Calculated properties

formula; space group; case; theory; remark; result; measured
(100) CuMgN₅Si₃ surface; Cc; -; r2SCAN+rVV10; may be polar; γ_surf 2.29 J/m²; -
Cu₂MoO₄; P4/nbm; -; r2SCAN+U; -; compression modulus 62 GPa; -
As₄CsGe₁₀Rh₁₆Th₅; P4/mmm; -; r²SCAN; -; "ρ 9.87 g/cc; signed distance to the hull of all other phases (positive above) 97 meV atom⁻¹; cohesive energy (E_coh) 5.47 eV/atom; DOS at the Fermi level 0.51 per eV per atom"; -
(2-1-16) Fe₂Ni₆O₉ surface; R-3; -; r²SCAN; -; ionization energy 5.00 eV; -
AgF₆FeRb₂; Fm-3m; -; r2SCAN+U; -; cell volume per atom 16.3 A^3/atom; -
Hg2Ti3Ta2O13; C2/c; -; r2SCAN+U; -; net spin moment 0.00 μB/atom; -
CsIrO₃; P6₃/mmc; -; r²SCAN; -; "ρ 6.79 g/cc; signed distance to the hull of all other phases (positive above) -15 meV atom⁻¹; cohesive energy (E_coh) 4.45 eV/atom"; -
AlC₃Ti₂W₂; P6₃/mmc; -; GGA-PBEsol; -; "ρ 9.57 g/cc; signed distance to the hull of all other phases (positive above) -5 meV atom⁻¹; DOS at the Fermi level 0.34 per eV per atom"; -
pyrochlore Pb2Ta2O7; Fd-3m; -; r2SCAN+rVV10; -; "ρ 9.66 g/cc; signed distance to the hull of all other phases (positive above) 64 meV atom⁻¹; cohesive energy (E_coh) 6.39 eV/atom"; -
AuBi₅Pt₃Te₃; P3m1; -; r2SCAN+D4; -; compression modulus 54 GPa; -
NbRuS₃₅W₁₇; P3m1; -; r2SCAN+rVV10; -; cell volume per atom 17.9 A^3/atom; -
La₃O₇; C2/m; -; r²SCAN; -; "fractional area of the dominant set of symmetry-equivalent faces on the Wulff polyhedron 89 %; equilibrium crystal shape (ECS) elongation 1.39"; -
CsAlF₄ (cesium tetrafluoroaluminate); P4/mbm; -; r2SCAN+rVV10; -; "shear modulus 39 GPa; Young's modulus (Y) 94 GPa"; -
Pt2B; P-3m1; (01-11) surface; r2SCAN+rVV10; -; γ_surf 1.61 J/m²; -
(010) ordered LiBa₀.₅Sr₀.₅P surface; Pnnm; slab: large; the study of adsorption in HSE06+D4 (starting from r2SCAN's structures); -; adsorption energy E_ads of CO calculated using HSE06 with the D4 dispersion correction -0.71 eV; -
half-Heusler GePtTi; F-43m; Hᵢ; r2SCAN, against HSE06's band edges; -; "donor ionization energy 0.65 eV; acceptor ionization energy ΔEA from the valence band edge 0.97 eV; depth ΔE of the deepest defect level from the closer of Ec and Ev 0.65 eV"; -
MgSe (magnesium selenide); Cmcm; -; G0W0 with spin-orbit coupling; -; calculated band-gap energy 3.49 eV; MgSe (zincblende, F-43m): band gap = 4.0 eV
Be₄Te₅Zn; R3m; -; r²SCAN; -; "shear modulus 37 GPa; Young's modulus (Y) 92 GPa"; -
Al₂₀Mo₉Zn₇; C2/m; -; OFR2; -; DOS at the Fermi level 0.17 per eV per atom; -
Sr2PaN3; Fddd; neutral N vacancy, N-rich; r²SCAN; -; defect formation energy 3.62 eV; -
Ni2SnSb; Pmma; -; r2SCAN+rVV10; -; cell volume per atom 16.8 A^3/atom; -
CoSi₂Ti₂; C2/m; -; r²SCAN; -; "ρ 5.08 g/cc; signed distance to the hull of all other phases (positive above) 23 meV atom⁻¹; cohesive energy (E_coh) 5.44 eV/atom; DOS at the Fermi level 0.47 per eV per atom"; -
(041) Ge₃Ru₂Tm₃ surface; Cmcm; -; r²SCAN; -; γ_surf 1.33 J/m²; -
(101) As₂SSe₂ surface; C2/m; -; r2SCAN+rVV10; -; γ_surf 0.24 J/m²; -